r2SCAN gives an In atom (with a share of the trapped electrons; neighbours O at 2.10, 2.24 and 2.28 Å; nearest metal Ga at 2.63 Å; 2.55 Å from the defect) at interstitial H (charge -1; as a hydroxyl; nearest metals In at 2.6 Å, In at 2.6 Å, In at 2.6 Å, Ga at 2.8 Å and In at 2.9 Å) in amorphous In-Ga oxide (In:Ga = 2:1) (remark: not checked against measurements; a learned potential made the glass; it may ionize in a larger cell; metals trap two of the electrons, and in HSE06 such forms are almost never as stable as charge +1; without the cell's charged background, about 0.2 eV higher per unit of positive charge; with the core hole its sign may differ) an initial-state In 1s core-level shift (CLS) from the mean In binding energy in the defect-free film of 0.35 eV and an initial-state In 1s core-level shift (CLS) from the same atom's binding energy in the pristine structure of -0.37 eV.

r2SCAN gives an In atom (bonded to 5 O; 3.51 Å from the defect) at interstitial H (charge -1; as a hydroxyl; nearest metals Zn at 2.5 Å, Zn at 2.6 Å, Ga at 2.7 Å, In at 2.7 Å and In at 2.8 Å) in amorphous In-Ga-Zn-O (In:Ga:Zn = 5:1:6) (remark: not checked against measurements; a learned potential made the glass; it may ionize in a larger cell; metals trap two of the electrons, and in HSE06 such forms are almost never as stable as charge +1; includes a lasting rearrangement of the glass; without the cell's charged background, about 0.2 eV higher per unit of positive charge; with the core hole its sign may differ) an initial-state In 1s core-level shift (CLS) from the mean In binding energy in the defect-free film of 0.12 eV and an initial-state In 1s core-level shift (CLS) from the same atom's binding energy in the pristine structure of 0.15 eV.

r2SCAN predicts that an In atom (bonded to 6 O; 3.71 Å from the defect) at an O vacancy (charge +2; the missing O was bonded to 3 In; nearest metals In at 2.3 Å, In at 2.7 Å, In at 2.8 Å, Zn at 2.9 Å and Zn at 3.0 Å) in amorphous In-Zn oxide (In:Zn = 2:1) (remark: not checked against measurements; a learned potential made the glass; includes a lasting rearrangement of the glass; without the cell's charged background, about 0.2 eV higher per unit of positive charge; with the core hole its sign may differ) has an initial-state In 1s core-level shift (CLS) from the mean In binding energy in the defect-free film of -0.11 eV and an initial-state In 1s core-level shift (CLS) from the same atom's binding energy in the pristine structure of 0.23 eV.

r2SCAN gives an In atom (bonded to 5 O; 3.62 Å from the defect) at an O vacancy holding one H (charge +1; as H on metal; the missing O was bonded to 3 Ga; nearest metals Ga at 1.8 Å, Ga at 2.0 Å, Ga at 2.5 Å, Ga at 3.4 Å and In at 3.6 Å) in amorphous In-Ga-Zn-O (In:Ga:Zn = 1:4:1) (remark: not checked against measurements; a learned potential made the glass; without the cell's charged background, about 0.2 eV higher per unit of positive charge; with the core hole its sign may differ) an initial-state In 1s core-level shift (CLS) from the mean In binding energy in the defect-free film of -0.08 eV and an initial-state In 1s core-level shift (CLS) from the same atom's binding energy in the pristine structure of 0.07 eV.

r2SCAN predicts that an In atom (bonded to 5 O; to 6 O without the defect; 2.57 Å from the defect) at an O vacancy holding one H (charge -1; as H on metal; the missing O was bonded to 2 In and 2 Ga; nearest metals Ga at 1.8 Å, In at 2.3 Å, In at 2.6 Å, Ga at 3.4 Å and Ga at 3.5 Å) in amorphous In-Ga oxide (In:Ga = 3:1) (remark: not checked against measurements; a learned potential made the glass; the structure isn't a minimum in HSE06; it may ionize in a larger cell; metals trap two of the electrons, and in HSE06 such forms are almost never as stable as charge +1; includes a lasting rearrangement of the glass; without the cell's charged background, about 0.2 eV higher per unit of positive charge; with the core hole its sign may differ) has an initial-state In 1s core-level shift (CLS) from the mean In binding energy in the defect-free film of 0.22 eV and an initial-state In 1s core-level shift (CLS) from the same atom's binding energy in the pristine structure of 0.30 eV.

r2SCAN gives an In atom (with a share of the trapped electrons; neighbours O at 2.14, 2.24, 2.25 and 2.29 Å; nearest metal Ga at 2.77 Å; 2.11 Å from the defect) at an O vacancy holding one H (charge -1; as H on metal; the missing O was bonded to 1 In, 1 Ga and 2 Zn; nearest metals Ga at 1.7 Å, Zn at 1.9 Å, In at 2.1 Å, Zn at 2.2 Å and Zn at 3.4 Å) in a-InGaZnO4 model prepared by cooling at 270 K/ps (remark: not checked against measurements; a learned potential made the glass; metals trap two of the electrons, and in HSE06 such forms are almost never as stable as charge +1; without the cell's charged background, about 0.2 eV higher per unit of positive charge; with the core hole its sign may differ) an initial-state In 1s core-level shift (CLS) from the mean In binding energy in the defect-free film of 0.46 eV and an initial-state In 1s core-level shift (CLS) from the same atom's binding energy in the pristine structure of 0.25 eV.

r2SCAN gives an In atom (bonded to 6 O; to 7 O without the defect; 2.21 Å from the defect) at an O vacancy (charge 0; the missing O was bonded to 2 In and 2 Ga; nearest metals Ga at 1.3 Å, In at 1.9 Å, In at 2.2 Å, Ga at 2.6 Å and Ga at 3.6 Å) in non-crystalline In-Ga oxide of metal composition In:Ga = 1:1 (remark: not checked against measurements; a learned potential made the glass; with the core hole its sign may differ) an initial-state In 1s core-level shift (CLS) from the mean In binding energy in the defect-free film of 0.04 eV and an initial-state In 1s core-level shift (CLS) from the same atom's binding energy in the pristine structure of 0.25 eV.

r2SCAN gives an In atom (bonded to 6 O; 3.87 Å from the defect) at interstitial H (charge -1; as a hydroxyl; nearest metals Ga at 2.4 Å, In at 2.8 Å, In at 3.0 Å, In at 3.2 Å and Ga at 3.2 Å) in amorphous In-Ga-Zn-O (In:Ga:Zn = 3:2:1) (remark: not checked against measurements; a learned potential made the glass; it may ionize in a larger cell; metals trap two of the electrons, and in HSE06 such forms are almost never as stable as charge +1; includes a lasting rearrangement of the glass; without the cell's charged background, about 0.2 eV higher per unit of positive charge; with the core hole its sign may differ) an initial-state In 1s core-level shift (CLS) from the mean In binding energy in the defect-free film of 0.00 eV and an initial-state In 1s core-level shift (CLS) from the same atom's binding energy in the pristine structure of 0.02 eV.

r2SCAN gives an In atom (bonded to 6 O; to 5 O without the defect; 3.15 Å from the defect) at interstitial H (charge -1; as a hydroxyl; nearest metals Zn at 2.3 Å, In at 2.4 Å, In at 2.5 Å, In at 3.0 Å and In at 3.2 Å) in amorphous In-Ga-Zn oxide (In:Ga:Zn = 3:1:1) (remark: not checked against measurements; a learned potential made the glass; it may ionize in a larger cell; metals trap two of the electrons, and in HSE06 such forms are almost never as stable as charge +1; without the cell's charged background, about 0.2 eV higher per unit of positive charge; with the core hole its sign may differ) an initial-state In 1s core-level shift (CLS) from the mean In binding energy in the defect-free film of -0.16 eV and an initial-state In 1s core-level shift (CLS) from the same atom's binding energy in the pristine structure of -0.06 eV.

r2SCAN predicts that an In atom (bonded to 5 O and 1 H; to 5 O without the defect; 1.86 Å from the defect) at interstitial H (charge -1; as H on metal; nearest metals In at 1.8 Å, In at 1.9 Å, Ga at 2.6 Å, Ga at 3.0 Å and Ga at 3.1 Å) in amorphous In-Ga oxide (In:Ga = 1:2) (remark: not checked against measurements; a learned potential made the glass; usually not the lowest form at this charge; includes a lasting rearrangement of the glass; without the cell's charged background, about 0.2 eV higher per unit of positive charge; with the core hole its sign may differ) has an initial-state In 1s core-level shift (CLS) from the mean In binding energy in the defect-free film of 0.24 eV and an initial-state In 1s core-level shift (CLS) from the same atom's binding energy in the pristine structure of -0.29 eV.

r2SCAN gives an In atom (bonded to 6 O; 3.69 Å from the defect) at interstitial H (charge -1; as a hydroxyl; nearest metals In at 2.6 Å, Ga at 2.8 Å, In at 2.9 Å, Ga at 3.0 Å and In at 3.1 Å) in amorphous In-Ga-Zn oxide (In:Ga:Zn = 2:3:1) (remark: not checked against measurements; a learned potential made the glass; metals trap two of the electrons, and in HSE06 such forms are almost never as stable as charge +1; includes a lasting rearrangement of the glass; without the cell's charged background, about 0.2 eV higher per unit of positive charge; with the core hole its sign may differ) an initial-state In 1s core-level shift (CLS) from the mean In binding energy in the defect-free film of -0.27 eV and an initial-state In 1s core-level shift (CLS) from the same atom's binding energy in the pristine structure of 0.20 eV.

r2SCAN gives an In atom (bonded to 7 O; 2.40 Å from the defect) at interstitial H (charge +1; as a hydroxyl; nearest metals In at 2.4 Å, In at 2.4 Å, In at 2.5 Å, In at 2.7 Å and In at 3.5 Å) in amorphous In2O3 (remark: not checked against measurements; a learned potential made the glass; the structure isn't a minimum in HSE06; without the cell's charged background, about 0.2 eV higher per unit of positive charge; with the core hole its sign may differ) an initial-state In 1s core-level shift (CLS) from the mean In binding energy in the defect-free film of 0.00 eV and an initial-state In 1s core-level shift (CLS) from the same atom's binding energy in the pristine structure of 0.25 eV.

r2SCAN gives an In atom (bonded to 5 O; 2.63 Å from the defect) at an O vacancy (charge +2; the missing O was bonded to 2 In and 1 Ga; nearest metals In at 2.5 Å, Ga at 2.6 Å, In at 2.6 Å, In at 3.2 Å and In at 3.5 Å) in amorphous In-Ga-Zn oxide (In:Ga:Zn = 4:1:1) (remark: not checked against measurements; a learned potential made the glass; without the cell's charged background, about 0.2 eV higher per unit of positive charge; with the core hole its sign may differ) an initial-state In 1s core-level shift (CLS) from the mean In binding energy in the defect-free film of 0.26 eV and an initial-state In 1s core-level shift (CLS) from the same atom's binding energy in the pristine structure of 0.22 eV.

r2SCAN predicts that an In atom (bonded to 5 O; to 6 O without the defect; 2.56 Å from the defect) at an O vacancy (charge +2; the missing O was bonded to 4 In; nearest metals In at 2.4 Å, In at 2.4 Å, In at 2.6 Å, In at 2.7 Å and In at 3.6 Å) in non-crystalline In-Zn oxide of metal composition In:Zn = 5:1 (remark: not checked against measurements; a learned potential made the glass; without the cell's charged background, about 0.2 eV higher per unit of positive charge; with the core hole its sign may differ) has an initial-state In 1s core-level shift (CLS) from the mean In binding energy in the defect-free film of -0.44 eV and an initial-state In 1s core-level shift (CLS) from the same atom's binding energy in the pristine structure of -0.04 eV.

r2SCAN gives an In atom (with a share of the trapped electrons; neighbours O at 2.14, 2.15 and 2.21 Å; nearest metal Zn at 2.75 Å; 3.14 Å from the defect) at interstitial H (charge -1; as a hydroxyl; nearest metals Zn at 2.5 Å, Zn at 2.7 Å, In at 2.8 Å, In at 2.8 Å and In at 3.0 Å) in amorphous In-Zn oxide (In:Zn = 1:1) (remark: not checked against measurements; a learned potential made the glass; it may ionize in a larger cell; metals trap two of the electrons, and in HSE06 such forms are almost never as stable as charge +1; without the cell's charged background, about 0.2 eV higher per unit of positive charge; with the core hole its sign may differ) an initial-state In 1s core-level shift (CLS) from the mean In binding energy in the defect-free film of 0.54 eV and an initial-state In 1s core-level shift (CLS) from the same atom's binding energy in the pristine structure of 0.12 eV.

r2SCAN gives an In atom (bonded to 5 O; 3.79 Å from the defect) at interstitial H (charge -1; as H on metal; nearest metals Zn at 1.7 Å, In at 1.9 Å, Zn at 2.9 Å, Zn at 3.4 Å and Ga at 3.5 Å) in amorphous In-Ga-Zn oxide (In:Ga:Zn = 2:1:3) (remark: not checked against measurements; a learned potential made the glass; usually not the lowest form at this charge; includes a lasting rearrangement of the glass; without the cell's charged background, about 0.2 eV higher per unit of positive charge; with the core hole its sign may differ) an initial-state In 1s core-level shift (CLS) from the mean In binding energy in the defect-free film of -0.18 eV and an initial-state In 1s core-level shift (CLS) from the same atom's binding energy in the pristine structure of -0.09 eV.